DFT results

Al2B5Sb7 [I-4m2, No. 119] was studied in GGA-PBEsol, where its density of states within about 0.4 eV of the Fermi energy equals 0.080 states/eV per atom.

Within GGA-PBEsol, Al7Co5 [Amm2, No. 38] is found to have a density of states within about 0.4 eV of the Fermi energy of 0.818 states/eV per atom, a spin polarization near the Fermi level of -10.89 % and a largest single-site spin moment (m_max) of 0.317 μ_B.

Within HSE, Co6NbTi5 [Immm, No. 71] is found to have a density of states within about 0.4 eV of the Fermi energy of 0.468 states/eV per atom.

AsP2Sb3Sc6 [C2/m, No. 12] was studied in GGA-PBEsol, where its density of states within about 0.4 eV of the Fermi energy equals 0.276 states/eV per atom.

Within r²SCAN, Bi2NiO6 [P42/mnm, No. 136] (spin polarisation off) is found to have a density of states within about 0.4 eV of the Fermi energy of 0.418 states/eV per atom.

Within r2SCAN+D3(BJ), TaPt4S7Se3 [P3m1] (+6.75% shear strain between [1-100] and [0001]) is found to have a density of states within about 0.4 eV of the Fermi energy of 0.188 states/eV per atom, a strain energy Es of 1.656 meV/atom and a shear component of the stress tensor of -0.111 GPa.

Zr2VAl3 [R-3m] (spins alternating (10-10) planes) was studied in r²SCAN, where its density of states within about 0.4 eV of the Fermi energy equals 0.698 states/eV per atom and its largest single-site spin moment (m_max) equals 1.571 μ_B.

Ge4Ni3PtRh4 [P-43m, No. 215] (under 12 GPa pressure) was studied in r²SCAN, where its density of states within about 0.4 eV of the Fermi energy equals 0.403 states/eV per atom.